## TaN [P-62m], ε-phase structure, in shear on (01-10) along [2-1-10], other stresses relaxed
DFT-r2SCAN results
volume strain εV under 1.4% applied shear strain: 0.0 %
volume strain εV under 3.5% applied shear strain: 0.0 %
volume strain εV under 7% applied shear strain: 0.1 %
volume strain εV under 10.5% applied shear strain: 0.2 %
volume strain εV under 14% applied shear strain: 0.3 %
volume strain εV under 17.5% applied shear strain: 0.5 %